Computed values

MACE-MPA-0 (machine-learned potential) gives Rh2InSn (space group I4/mmm) (remark: doubtful: it relaxed to a cell whose proportions differ from the given one's by over 8%) a softest optical mode frequency at q = 0 (negative if unstable) of 109.5 cm⁻¹.
Stillinger-Weber (force field) predicts that HgZn2Te3 (space group I-4m2) has a softest optical mode frequency at q = 0 (negative if unstable) of 51.44 cm⁻¹.
PBEsol predicts that Sc2S2Te (space group Immm) has a softest optical mode frequency at q = 0 (negative if unstable) of 48.92 cm⁻¹.
PET-OMat-S (machine-learned potential) predicts that MgHgS2 (space group Pna21) has a softest optical mode frequency at q = 0 (negative if unstable) of 27.48 cm⁻¹.
MACE-MPA-0 (machine-learned potential) gives LaAuO (space group R-3m) a softest optical mode frequency at q = 0 (negative if unstable) of 67.68 cm⁻¹.
PBEsol predicts that Zn4STe3 (space group I-42m) has a softest optical mode frequency at q = 0 (negative if unstable) of 59.36 cm⁻¹.
LDA gives Zr2AuGe2 (space group P4/mbm) a softest optical mode frequency at q = 0 (negative if unstable) of 33.74 cm⁻¹.
MACE-MPA-0 (machine-learned potential) predicts that Ba2SrMg (space group P4mm) has a softest optical mode frequency at q = 0 (negative if unstable) of 46.03 cm⁻¹.
PBEsol gives K2HF (space group R-3m) a softest optical mode frequency at q = 0 (negative if unstable) of 96.84 cm⁻¹.
PET-OMAD-S (machine-learned potential) gives La3In2Ga (space group P-3m1) a softest optical mode frequency at q = 0 (negative if unstable) of 37.66 cm⁻¹.
PBEsol gives Zr2TiAl3 (space group P63/mmc) a softest optical mode frequency at q = 0 (negative if unstable) of 94.78 cm⁻¹.
PBEsol predicts that ZrHgS2 (space group R-3m) (remark: doubtful: it relaxed to a cell whose proportions differ from the given one's by over 8%) has a softest optical mode frequency at q = 0 (negative if unstable) of 21.10 cm⁻¹.
PET-OMat-S (machine-learned potential) predicts that Ni5As (space group C2/m) has a softest optical mode frequency at q = 0 (negative if unstable) of 80.62 cm⁻¹.
PBEsol predicts that Hf2ZrC2N (space group P-3m1) has a softest optical mode frequency at q = 0 (negative if unstable) of 103.0 cm⁻¹.
PBEsol predicts that Sc5SbSe4 (space group Immm) has a softest optical mode frequency at q = 0 (negative if unstable) of 58.97 cm⁻¹.
PET-OMAD-S (machine-learned potential) predicts that SrGaSb (space group Pnma) has a softest optical mode frequency at q = 0 (negative if unstable) of 30.12 cm⁻¹.
PBEsol gives KSrBr3 (space group Cmcm) a softest optical mode frequency at q = 0 (negative if unstable) of 27.14 cm⁻¹.
PBEsol gives Sc6Se5S (space group C2/m) a softest optical mode frequency at q = 0 (negative if unstable) of 93.00 cm⁻¹.
PBEsol predicts that AlB2P2As (space group I-4m2) has a softest optical mode frequency at q = 0 (negative if unstable) of 142.3 cm⁻¹.
PBEsol predicts that BaPd8P2 (space group C2/m) has a softest optical mode frequency at q = 0 (negative if unstable) of 70.24 cm⁻¹.
PBEsol predicts that NaBeP (space group P-6m2) has a softest optical mode frequency at q = 0 (negative if unstable) of 148.3 cm⁻¹, a mean electronic dielectric constant ε_∞ of 7.126 and a mean long-wavelength refractive index of 2.670.
PBEsol predicts that TaMn2Si (space group Fm-3m) has a softest optical mode frequency at q = 0 (negative if unstable) of 228.3 cm⁻¹.
PBEsol gives AgGaSTe (space group Cc) a softest optical mode frequency at q = 0 (negative if unstable) of 31.89 cm⁻¹.
MACE-MPA-0 (machine-learned potential) gives InGeTe3 (space group P21/m) (remark: doubtful: it relaxed to a cell whose proportions differ from the given one's by over 8%) a softest optical mode frequency at q = 0 (negative if unstable) of 13.19 cm⁻¹.